Relaxed structures from a DFT study of a neutral Pb atom on Si's site in H-covered Si(111)

They can include metastable forms and reference structures, such as a clean host or a free molecule. Learned potentials proposed many of the starting structures, and made any amorphous part.

A slab (H18PbSi107), relaxed in r2SCAN+rVV10 with the first 27 atoms held:
126
Lattice="11.5311 0 0 -5.7655 9.9862 0 0 0 32.5" pbc="T T F"
H 0 2.219 6
H 3.844 2.219 6
H 7.687 2.219 6
H -1.922 5.548 6
H 1.922 5.548 6
H 5.766 5.548 6
H -3.844 8.877 6
H 0 8.877 6
H 3.844 8.877 6
Si 0 2.219 7.49
Si 3.844 2.219 7.49
Si 7.687 2.219 7.49
Si -1.922 5.548 7.49
Si 1.922 5.548 7.49
Si 5.766 5.548 7.49
Si -3.844 8.877 7.49
Si 0 8.877 7.49
Si 3.844 8.877 7.49
Si 1.922 1.11 8.275
Si 5.766 1.11 8.275
Si 9.609 1.11 8.275
Si 0 4.438 8.275
Si 3.844 4.438 8.275
Si 7.687 4.438 8.275
Si -1.922 7.767 8.275
Si 1.922 7.767 8.275
Si 5.766 7.767 8.275
Si 1.922 1.109 10.625
Si 5.766 1.109 10.624
Si 9.609 1.109 10.624
Si 0.001 4.438 10.624
Si 3.844 4.438 10.624
Si 7.688 4.438 10.624
Si -1.921 7.767 10.625
Si 1.922 7.766 10.624
Si 5.766 7.767 10.625
Si 0 0 11.41
Si 3.845 0 11.41
Si 7.688 -0.001 11.409
Si -1.921 3.328 11.409
Si 1.923 3.328 11.411
Si 5.766 3.328 11.409
Si -3.843 6.656 11.41
Si 0.001 6.657 11.411
Si 3.844 6.657 11.411
Si 0 0 13.763
Si 3.847 0 13.764
Si 7.689 -0.001 13.762
Si -1.92 3.328 13.762
Si 1.923 3.328 13.765
Si 5.767 3.328 13.762
Si -3.842 6.655 13.764
Si 0.002 6.656 13.765
Si 3.845 6.656 13.765
Si 0.001 2.219 14.55
Si 3.847 2.219 14.55
Si 7.689 2.218 14.547
Si -1.919 5.545 14.55
Si 5.767 5.545 14.55
Si -3.842 8.875 14.541
Si 0.004 8.875 14.55
Si 3.844 8.875 14.55
Si 1.924 5.547 14.553
Si 0.002 2.22 16.904
Si 3.847 2.22 16.904
Si 7.69 2.218 16.901
Si -1.918 5.544 16.904
Si 1.925 5.546 16.908
Si 5.767 5.544 16.904
Si -3.841 8.875 16.892
Si 0.005 8.875 16.904
Si 3.844 8.875 16.904
Si 1.925 1.106 17.678
Si 5.77 1.108 17.688
Si 9.611 1.108 17.688
Si 0.005 4.437 17.698
Si 3.846 4.437 17.697
Si 7.691 4.435 17.688
Si -1.921 7.766 17.678
Si 1.925 7.764 17.698
Si 5.77 7.766 17.678
Si 1.926 1.106 20.028
Si 5.77 1.108 20.041
Si 9.612 1.108 20.041
Si 7.691 4.435 20.041
Si -1.92 7.766 20.028
Si 5.77 7.765 20.028
Si 0.004 4.436 20.055
Si 3.848 4.436 20.055
Si 1.926 7.765 20.055
Si 7.692 -0.001 20.832
Si -1.919 3.325 20.832
Si 1.926 3.319 20.832
Si 5.772 3.325 20.831
Si -3.84 6.656 20.818
Si -0.003 6.659 20.832
Si 3.855 6.658 20.832
Si -5.76 9.983 20.818
Si -1.919 9.983 20.818
Si 1.928 3.187 23.173
Si -1.914 3.327 23.183
Si 5.769 3.327 23.183
Si -3.84 6.657 23.168
Si -0.119 6.726 23.173
Si 3.969 6.723 23.174
Si -5.758 9.982 23.167
Si -1.92 9.983 23.167
Si 1.927 9.98 23.183
Si -0.01 2.181 23.946
Si 3.866 2.182 23.947
Si 7.693 2.216 23.944
Si -1.956 5.548 23.947
Si 5.808 5.547 23.947
Si -3.838 8.874 23.937
Si -0.017 8.906 23.947
Si 3.871 8.905 23.946
Pb 1.924 5.546 24.211
H 0.001 2.182 25.442
H 3.855 2.182 25.442
H 7.693 2.216 25.44
H -1.949 5.558 25.443
H 5.804 5.557 25.442
H -3.838 8.874 25.433
H -0.023 8.895 25.443
H 3.876 8.894 25.442
H 1.929 5.543 25.979

A slab (H18PbSi107), relaxed in r2SCAN+rVV10 with the first 27 atoms held:
126
Lattice="11.5311 0 0 -5.7655 9.9862 0 0 0 32.5" pbc="T T F"
H 0 2.219 6
H 3.844 2.219 6
H 7.687 2.219 6
H -1.922 5.548 6
H 1.922 5.548 6
H 5.766 5.548 6
H -3.844 8.877 6
H 0 8.877 6
H 3.844 8.877 6
Si 0 2.219 7.49
Si 3.844 2.219 7.49
Si 7.687 2.219 7.49
Si -1.922 5.548 7.49
Si 1.922 5.548 7.49
Si 5.766 5.548 7.49
Si -3.844 8.877 7.49
Si 0 8.877 7.49
Si 3.844 8.877 7.49
Si 1.922 1.11 8.275
Si 5.766 1.11 8.275
Si 9.609 1.11 8.275
Si 0 4.438 8.275
Si 3.844 4.438 8.275
Si 7.687 4.438 8.275
Si -1.922 7.767 8.275
Si 1.922 7.767 8.275
Si 5.766 7.767 8.275
Si 1.922 1.109 10.624
Si 5.766 1.109 10.625
Si 9.61 1.109 10.625
Si 0 4.438 10.624
Si 3.844 4.438 10.624
Si 7.688 4.438 10.624
Si -1.921 7.767 10.624
Si 1.922 7.767 10.625
Si 5.766 7.767 10.624
Si 0.001 -0.001 11.41
Si 3.845 -0.001 11.41
Si 7.688 -0.001 11.412
Si -1.921 3.328 11.41
Si 1.923 3.328 11.41
Si 5.767 3.328 11.41
Si -3.843 6.657 11.407
Si 0.001 6.657 11.41
Si 3.845 6.657 11.41
Si 7.689 -0.001 13.766
Si -1.92 3.328 13.764
Si 1.923 3.328 13.764
Si 5.767 3.328 13.764
Si -3.842 6.657 13.759
Si 0.001 6.656 13.764
Si 3.846 6.656 13.764
Si -5.764 9.985 13.764
Si -1.921 9.985 13.764
Si 0.002 2.218 14.549
Si 3.846 2.218 14.549
Si -1.922 5.548 14.548
Si 1.924 5.547 14.549
Si 5.77 5.548 14.548
Si -3.842 8.873 14.548
Si 7.689 2.219 14.55
Si 0.001 8.875 14.55
Si 3.846 8.875 14.55
Si 0.003 2.218 16.902
Si 3.846 2.218 16.902
Si 7.69 2.219 16.905
Si -1.922 5.548 16.901
Si 1.925 5.546 16.902
Si 5.771 5.548 16.901
Si -3.841 8.871 16.901
Si 0.002 8.874 16.905
Si 3.847 8.874 16.905
Si 1.925 1.103 17.683
Si 5.768 1.108 17.687
Si 9.613 1.108 17.687
Si -0.001 4.439 17.683
Si 3.851 4.439 17.683
Si 7.691 4.437 17.694
Si -1.919 7.765 17.694
Si 1.925 7.765 17.687
Si 5.769 7.765 17.694
Si 1.926 1.108 20.034
Si 5.771 1.106 20.04
Si 9.612 1.107 20.041
Si 0.005 4.435 20.034
Si 3.847 4.435 20.034
Si 1.925 7.766 20.041
Si 7.691 4.436 20.05
Si -1.918 7.765 20.05
Si 5.769 7.765 20.05
Si 0.005 0.004 20.828
Si 3.848 0.004 20.828
Si -1.911 3.323 20.828
Si 1.927 3.326 20.798
Si 5.764 3.323 20.828
Si -3.84 6.655 20.839
Si 0.01 6.651 20.828
Si 3.842 6.651 20.828
Si 1.926 9.984 20.829
Si 5.799 3.327 23.178
Si 9.587 3.328 23.179
Si -3.84 6.656 23.194
Si -0.011 6.677 23.179
Si 3.861 6.678 23.179
Si -1.903 9.958 23.178
Si 1.927 9.983 23.18
Si 5.756 9.961 23.179
Pb 1.93 3.324 23.446
Si 7.694 2.222 23.933
Si 0.001 8.87 23.933
Si 3.855 8.87 23.932
Si -1.914 5.543 23.955
Si 5.765 5.543 23.954
Si -3.839 8.879 23.954
Si -0.218 2.09 24.1
Si 4.077 2.085 24.101
Si 1.924 5.801 24.101
H 7.693 2.232 25.429
H -0.008 8.865 25.429
H 3.862 8.866 25.428
H -1.909 5.54 25.451
H 5.761 5.539 25.45
H -3.838 8.885 25.45
H -0.39 1.99 25.581
H 4.247 1.986 25.582
H 1.926 6.001 25.581

A slab (H18PbSi107), relaxed in r2SCAN+rVV10 with the first 27 atoms held:
126
Lattice="11.5311 0 0 -5.7655 9.9862 0 0 0 32.5" pbc="T T F"
H 0 2.219 6
H 3.844 2.219 6
H 7.687 2.219 6
H -1.922 5.548 6
H 1.922 5.548 6
H 5.766 5.548 6
H -3.844 8.877 6
H 0 8.877 6
H 3.844 8.877 6
Si 0 2.219 7.49
Si 3.844 2.219 7.49
Si 7.687 2.219 7.49
Si -1.922 5.548 7.49
Si 1.922 5.548 7.49
Si 5.766 5.548 7.49
Si -3.844 8.877 7.49
Si 0 8.877 7.49
Si 3.844 8.877 7.49
Si 1.922 1.11 8.275
Si 5.766 1.11 8.275
Si 9.609 1.11 8.275
Si 0 4.438 8.275
Si 3.844 4.438 8.275
Si 7.687 4.438 8.275
Si -1.922 7.767 8.275
Si 1.922 7.767 8.275
Si 5.766 7.767 8.275
Si 1.922 1.109 10.625
Si 5.766 1.109 10.625
Si 9.609 1.109 10.625
Si 0.001 4.438 10.625
Si 3.844 4.438 10.625
Si 7.688 4.436 10.623
Si -1.919 7.768 10.623
Si 1.922 7.767 10.625
Si 5.764 7.768 10.623
Si 0 0 11.412
Si 3.845 0 11.411
Si 7.688 -0.001 11.412
Si -1.921 3.327 11.412
Si 1.923 3.328 11.413
Si 5.766 3.327 11.411
Si -3.843 6.657 11.397
Si 0.002 6.657 11.412
Si 3.844 6.657 11.412
Si -3.842 6.657 13.743
Si 0.001 -0.001 13.766
Si 3.846 -0.001 13.766
Si -1.92 3.327 13.766
Si 1.923 3.328 13.768
Si 5.767 3.327 13.766
Si 0.002 6.657 13.766
Si 3.845 6.657 13.766
Si 1.923 9.985 13.767
Si -1.927 5.551 14.539
Si 5.775 5.551 14.539
Si -3.842 8.867 14.539
Si 0.002 2.218 14.555
Si 3.846 2.218 14.555
Si 7.689 2.218 14.553
Si 1.924 5.546 14.555
Si 0.002 8.875 14.553
Si 3.846 8.875 14.553
Si 0.001 2.216 16.911
Si 3.849 2.216 16.911
Si 7.69 2.219 16.908
Si 1.925 5.549 16.911
Si -1.93 5.552 16.889
Si 5.778 5.552 16.889
Si -3.841 8.864 16.889
Si 0.001 8.874 16.908
Si 3.848 8.874 16.908
Si 1.926 1.092 17.672
Si 5.771 1.107 17.694
Si 9.611 1.107 17.694
Si -0.011 4.445 17.672
Si 3.861 4.444 17.672
Si 7.69 4.437 17.697
Si -1.919 7.765 17.697
Si 1.925 7.767 17.694
Si 5.769 7.765 17.697
Si 1.927 0.953 20.006
Si 5.767 1.108 20.048
Si 9.616 1.109 20.048
Si -0.133 4.515 20.006
Si 3.982 4.512 20.006
Si 1.926 7.762 20.048
Si 7.691 4.433 20.057
Si -1.915 7.767 20.057
Si 5.767 7.766 20.057
Si 5.794 3.325 20.843
Si 9.588 3.326 20.843
Si -3.839 6.655 20.84
Si -0.008 6.677 20.843
Si 3.861 6.676 20.841
Si -1.905 9.963 20.843
Si 1.927 9.983 20.834
Si 5.758 9.962 20.841
Pb 1.924 3.328 21.009
Si 0.01 0.002 23.196
Si 3.844 0.001 23.197
Si -1.911 3.329 23.198
Si 5.764 3.328 23.197
Si 0.006 6.648 23.197
Si 3.847 6.648 23.196
Si -3.839 6.655 23.191
Si 1.927 9.983 23.187
Si 1.927 3.326 23.627
Si 7.693 2.218 23.948
Si 0.003 8.872 23.948
Si 3.852 8.872 23.947
Si -1.92 5.547 23.96
Si 5.773 5.546 23.959
Si -3.839 8.871 23.959
Si -0.06 2.179 24.088
Si 3.915 2.178 24.089
Si 1.927 5.62 24.088
H 7.693 2.215 25.444
H 0.006 8.874 25.444
H 3.849 8.873 25.443
H -1.92 5.547 25.456
H 5.772 5.546 25.455
H -3.839 8.871 25.455
H -0.29 2.043 25.561
H 4.145 2.045 25.562
H 1.929 5.887 25.561

A slab (H18PbSi107), relaxed in r2SCAN+rVV10 with the first 27 atoms held:
126
Lattice="11.5311 0 0 -5.7655 9.9862 0 0 0 32.5" pbc="T T F"
H 0 2.219 6
H 3.844 2.219 6
H 7.687 2.219 6
H -1.922 5.548 6
H 1.922 5.548 6
H 5.766 5.548 6
H -3.844 8.877 6
H 0 8.877 6
H 3.844 8.877 6
Si 0 2.219 7.49
Si 3.844 2.219 7.49
Si 7.687 2.219 7.49
Si -1.922 5.548 7.49
Si 1.922 5.548 7.49
Si 5.766 5.548 7.49
Si -3.844 8.877 7.49
Si 0 8.877 7.49
Si 3.844 8.877 7.49
Si 1.922 1.11 8.275
Si 5.766 1.11 8.275
Si 9.609 1.11 8.275
Si 0 4.438 8.275
Si 3.844 4.438 8.275
Si 7.687 4.438 8.275
Si -1.922 7.767 8.275
Si 1.922 7.767 8.275
Si 5.766 7.767 8.275
Si 1.923 1.108 10.625
Si 5.766 1.109 10.627
Si 9.609 1.108 10.625
Si 0 4.438 10.626
Si 3.845 4.438 10.625
Si 7.687 4.438 10.625
Si -1.922 7.768 10.625
Si 1.923 7.768 10.625
Si 5.766 7.767 10.614
Si 3.844 -0.001 11.415
Si 7.688 -0.001 11.416
Si -1.922 3.327 11.412
Si 1.924 3.328 11.412
Si 5.767 3.328 11.415
Si 0.001 6.658 11.412
Si 3.85 6.66 11.403
Si 7.683 6.66 11.403
Si 5.767 9.979 11.403
Si 1.925 3.327 13.766
Si 5.767 3.328 13.772
Si 9.609 3.327 13.766
Si 0.001 6.658 13.766
Si 3.858 6.664 13.753
Si 7.676 6.664 13.753
Si -1.921 9.985 13.772
Si 1.924 9.985 13.772
Si 5.767 9.971 13.753
Si 0.002 2.197 14.526
Si -1.938 5.557 14.526
Si 1.942 5.557 14.526
Si 3.846 2.218 14.558
Si 7.689 2.218 14.558
Si 5.767 5.547 14.562
Si -3.842 8.875 14.562
Si 0.002 8.875 14.558
Si 3.846 8.875 14.562
Si 0.003 2.189 16.871
Si 3.849 2.216 16.915
Si 7.688 2.216 16.915
Si 5.768 5.544 16.924
Si -1.944 5.56 16.871
Si 1.949 5.56 16.871
Si -3.839 8.876 16.924
Si 0.003 8.877 16.915
Si 3.844 8.876 16.924
Si 0.003 4.436 17.495
Si 1.928 1.114 17.71
Si 5.769 1.107 17.708
Si 9.61 1.114 17.71
Si 3.842 4.431 17.71
Si 7.695 4.431 17.71
Si -1.912 7.764 17.71
Si 1.918 7.763 17.71
Si 5.769 7.765 17.711
Si 1.941 1.086 20.071
Si 5.769 1.107 20.064
Si 9.597 1.087 20.072
Pb 0.006 4.435 20.074
Si 3.874 4.433 20.071
Si 7.666 4.434 20.071
Si -1.929 7.788 20.071
Si 1.935 7.789 20.072
Si 5.769 7.765 20.067
Si 0.004 0.001 20.858
Si 5.77 3.327 20.857
Si -3.838 6.654 20.858
Si 3.845 6.653 20.858
Si -1.918 9.983 20.857
Si 1.927 9.983 20.856
Si 2.092 3.23 20.956
Si 9.45 3.234 20.955
Si 0.003 6.843 20.955
Si 3.852 -0.001 23.216
Si 7.688 0 23.216
Si 5.771 3.322 23.216
Si -3.842 6.657 23.21
Si 3.851 6.656 23.21
Si -5.761 9.981 23.21
Si 1.96 3.307 23.289
Si 9.582 3.308 23.288
Si 0.005 6.692 23.288
Si 0.005 2.206 23.989
Si 3.878 2.199 24.037
Si 7.665 2.2 24.036
Si 1.936 5.55 23.989
Si 5.77 5.543 23.973
Si -1.926 5.55 23.989
Si -3.837 8.875 23.973
Si 0.005 8.906 24.036
Si 3.847 8.875 23.972
H 0.005 2.183 25.486
H 3.96 2.153 25.53
H 7.585 2.153 25.529
H -1.945 5.562 25.485
H 1.956 5.561 25.485
H 5.77 5.55 25.469
H -3.843 8.872 25.469
H 3.853 8.871 25.468
H 0.006 8.999 25.529

A slab (H18PbSi107), relaxed in r2SCAN+rVV10 with the first 27 atoms held:
126
Lattice="11.5311 0 0 -5.7655 9.9862 0 0 0 32.5" pbc="T T F"
H 0 2.219 6
H 3.844 2.219 6
H 7.687 2.219 6
H -1.922 5.548 6
H 1.922 5.548 6
H 5.766 5.548 6
H -3.844 8.877 6
H 0 8.877 6
H 3.844 8.877 6
Si 0 2.219 7.49
Si 3.844 2.219 7.49
Si 7.687 2.219 7.49
Si -1.922 5.548 7.49
Si 1.922 5.548 7.49
Si 5.766 5.548 7.49
Si -3.844 8.877 7.49
Si 0 8.877 7.49
Si 3.844 8.877 7.49
Si 1.922 1.11 8.275
Si 5.766 1.11 8.275
Si 9.609 1.11 8.275
Si 0 4.438 8.275
Si 3.844 4.438 8.275
Si 7.687 4.438 8.275
Si -1.922 7.767 8.275
Si 1.922 7.767 8.275
Si 5.766 7.767 8.275
Si 1.923 1.085 10.61
Si 5.769 1.108 10.631
Si 9.608 1.108 10.631
Si -0.02 4.45 10.61
Si 3.865 4.45 10.61
Si 7.688 4.436 10.635
Si -1.92 7.767 10.635
Si 1.922 7.769 10.631
Si 5.764 7.768 10.635
Si 1.923 3.328 11.241
Si 3.85 0.002 11.43
Si 7.689 -0.001 11.428
Si 11.527 0.002 11.43
Si 5.767 3.322 11.43
Si 9.61 3.323 11.43
Si -3.843 6.657 11.427
Si 0.006 6.66 11.43
Si 3.84 6.659 11.43
Pb 1.926 3.326 13.811
Si 5.798 3.326 13.792
Si 9.581 3.327 13.792
Si -3.843 6.657 13.787
Si -0.013 6.682 13.792
Si 3.858 6.683 13.793
Si -1.904 9.959 13.792
Si 1.923 9.985 13.788
Si 5.75 9.96 13.793
Si 7.69 2.217 14.583
Si -1.919 5.546 14.584
Si 5.766 5.546 14.583
Si -3.842 8.877 14.583
Si 0.003 8.875 14.583
Si 3.846 8.875 14.583
Si -0.164 2.123 14.666
Si 4.015 2.12 14.666
Si 1.922 5.738 14.666
Si 7.69 2.214 16.948
Si -1.922 5.548 16.941
Si 5.771 5.548 16.941
Si -3.841 8.872 16.941
Si 0.006 8.876 16.948
Si 3.843 8.877 16.948
Si -0.027 2.2 16.994
Si 3.877 2.199 16.995
Si 1.924 5.58 16.994
Si 1.925 1.102 17.731
Si -0.002 4.439 17.731
Si 3.852 4.439 17.731
Si 7.69 4.434 17.73
Si -1.917 7.766 17.73
Si 5.767 7.766 17.73
Si 5.79 1.095 17.776
Si 9.592 1.096 17.776
Si 1.925 7.788 17.776
Si 1.926 1.105 20.087
Si 5.785 1.098 20.124
Si 9.598 1.099 20.124
Si 0.002 4.437 20.088
Si 3.85 4.437 20.087
Si 7.691 4.435 20.087
Si -1.918 7.765 20.087
Si 1.926 7.781 20.124
Si 5.769 7.765 20.087
Si -1.919 3.327 20.881
Si 1.926 3.326 20.869
Si 5.771 3.327 20.881
Si -3.839 6.655 20.873
Si 0.002 6.655 20.881
Si 3.85 6.655 20.881
Si -5.761 9.982 20.881
Si -1.918 9.982 20.881
Si 1.927 9.983 20.942
Si -1.918 3.328 23.234
Si 1.926 3.326 23.222
Si 5.771 3.328 23.234
Si -3.839 6.655 23.227
Si 0.003 6.655 23.234
Si 3.851 6.654 23.234
Si -5.76 9.981 23.234
Si -1.918 9.981 23.234
Si 1.927 9.983 23.288
Si 0.007 2.217 23.99
Si 3.847 2.217 23.989
Si 7.693 2.227 24.014
Si -1.918 5.546 23.996
Si 1.927 5.543 23.989
Si 5.773 5.546 23.996
Si -3.838 8.871 23.996
Si -0.004 8.868 24.014
Si 3.859 8.868 24.014
H 0.011 2.22 25.485
H 3.843 2.22 25.485
H 7.693 2.262 25.51
H -1.923 5.549 25.491
H 1.927 5.537 25.485
H 5.778 5.549 25.492
H -3.838 8.865 25.491
H -0.034 8.851 25.509
H 3.889 8.85 25.51
